[r²SCAN+rVV10] a free-standing (0001) film of 6 cation layers cut from wurtzite (P63mc) ZnO, 2×2 cell, with 1 × (OH⁻ added on the positive face and H⁺ added on the negative face) per 36 Å² cell (remark: not checked against measurements): mean bond length of O bound to 3 cations (at the polarization's negative face) = 1.88 Å, mean Bader charge of O bound to 3 cations (at the polarization's negative face) = -1.23 e, mean bond length of OH bound to 3 cations (at the polarization's negative face) = 2.04 Å, mean Bader charge of OH bound to 3 cations (at the polarization's negative face) = -0.63 e
[r²SCAN+rVV10] 6-cation-layer free-standing (100) slab of α-PbO2-structured GeO2 (Pbcn), Miller indices referred to a 4.3 × 5.3 × 4.8 Å cell, 3 H2O adsorbed per 25 Å² surface cell on each side (remark: not checked against measurements; some molecules are loosely bound and turn easily; sensitive to the arrangement of H): mean bond length of O bound to 3 cations (at the face with the higher vacuum level) = 1.90 Å, mean Bader charge of O bound to 3 cations (at the face with the higher vacuum level) = -1.30 e, mean bond length of OH bound to 1 cation (at the face with the higher vacuum level) = 1.81 Å, mean Bader charge of OH bound to 1 cation (at the face with the higher vacuum level) = -0.65 e, mean bond length of OH bound to 2 cations (at the face with the higher vacuum level) = 1.90 Å, mean Bader charge of OH bound to 2 cations (at the face with the higher vacuum level) = -0.63 e
[r²SCAN+rVV10] isolated GaN(0001) slab of 7 cation planes built from the P6_3mc wurtzite phase, 2×2 slab, positive and negative faces covered with OH⁻ and H⁺, respectively, at 3 per 35 Å² each (remark: not checked against measurements): mean bond length of O bound to 3 cations (at the polarization's positive face) = 1.99 Å, mean Bader charge of O bound to 3 cations (at the polarization's positive face) = -1.30 e, mean bond length of O bound to 4 cations (at the polarization's positive face) = 2.06 Å, mean Bader charge of O bound to 4 cations (at the polarization's positive face) = -1.32 e